PBEsol+DMFT run on TaNb2Si2 [P4/mbm, tetragonal] finished: maximum long-time d-shell magnetic moment in the paramagnetic phase = 0.061 μB, maximum short-time (τ = 0) d-shell moment = 1.704 μB, ratio of the quasiparticle effective mass to the band mass = 1.046
PBEsol+DMFT run on Mg2PdGaO6 [R3, rhombohedral] finished: maximum long-time d-shell magnetic moment in the paramagnetic phase = 0.181 μB, maximum short-time (τ = 0) d-shell moment = 1.210 μB, ratio of the quasiparticle effective mass to the band mass = 1.067
PBEsol+DMFT run on CaV2In4 [I4/mmm, tetragonal], cell parameters taken from CaTi2In4 finished: maximum long-time d-shell magnetic moment in the paramagnetic phase = 2.340 μB, maximum short-time (τ = 0) d-shell moment = 2.877 μB
PBEsol+DMFT run on PdO2F5 [P1, triclinic], pressure: 1 GPa finished: maximum long-time d-shell magnetic moment in the paramagnetic phase = 0.038 μB, maximum short-time (τ = 0) d-shell moment = 1.020 μB, ratio of the quasiparticle effective mass to the band mass = 1.004
PBEsol+DMFT run on C14 TaCo2 [P63/mmc] finished: maximum long-time d-shell magnetic moment in the paramagnetic phase = 0.282 μB, maximum short-time (τ = 0) d-shell moment = 1.488 μB, ratio of the quasiparticle effective mass to the band mass = 1.368
PBEsol+DMFT run on CaIrCoSi2 [C2, monoclinic] finished: maximum long-time d-shell magnetic moment in the paramagnetic phase = 0.121 μB, maximum short-time (τ = 0) d-shell moment = 1.357 μB, ratio of the quasiparticle effective mass to the band mass = 1.162
PBEsol+DMFT run on MoCu3S4 [Imm2, orthorhombic] finished: maximum long-time d-shell magnetic moment in the paramagnetic phase = 0.596 μB, maximum short-time (τ = 0) d-shell moment = 1.783 μB
PBEsol+DMFT run on Fe3Pd3Mn2 [Pmmm, orthorhombic], -1.6% equibiaxial strain in (001) (remark: not the ground state) finished: maximum long-time d-shell magnetic moment in the paramagnetic phase = 3.838 μB, maximum short-time (τ = 0) d-shell moment = 3.943 μB
PBEsol+DMFT run on W3TiSe8 [P-6m2, hexagonal] finished: maximum long-time d-shell magnetic moment in the paramagnetic phase = 0.055 μB, maximum short-time (τ = 0) d-shell moment = 1.496 μB, ratio of the quasiparticle effective mass to the band mass = 1.069
PBEsol+DMFT run on HfTiNi2Si2 [R3m, rhombohedral], -1.5% equibiaxial strain in (0001) finished: maximum long-time d-shell magnetic moment in the paramagnetic phase = 0.059 μB, maximum short-time (τ = 0) d-shell moment = 1.603 μB
PBEsol+DMFT run on MnCo3Ga2 [P-3m1, trigonal], pressure: 6 GPa finished: maximum long-time d-shell magnetic moment in the paramagnetic phase = 3.299 μB, maximum short-time (τ = 0) d-shell moment = 3.507 μB
PBEsol+DMFT run on Sr2Cu2O5 [Pbam, orthorhombic], uniaxial strain ∥ [100]: +1.2% finished: maximum long-time d-shell magnetic moment in the paramagnetic phase = 0.045 μB, maximum short-time (τ = 0) d-shell moment = 0.861 μB, ratio of the quasiparticle effective mass to the band mass = 1.158
PBEsol+DMFT run on cubic quadruple perovskite LaMn7O12, pressure: 2 GPa finished: maximum long-time d-shell magnetic moment in the paramagnetic phase = 3.957 μB, maximum short-time (τ = 0) d-shell moment = 4.035 μB
PBEsol+DMFT run on Mn2Pd3Ni [C2/m] finished: maximum long-time d-shell magnetic moment in the paramagnetic phase = 4.014 μB, maximum short-time (τ = 0) d-shell moment = 4.097 μB
PBEsol+DMFT run on Fe6InSb [P4/mmm], +1.2% biaxial strain in the (001) plane finished: maximum long-time d-shell magnetic moment in the paramagnetic phase = 2.039 μB, maximum short-time (τ = 0) d-shell moment = 2.444 μB
PBEsol+DMFT run on BaMn2Ge2 [I4/mmm], +2% biaxial strain in the (001) plane finished: maximum long-time d-shell magnetic moment in the paramagnetic phase = 2.566 μB, maximum short-time (τ = 0) d-shell moment = 3.012 μB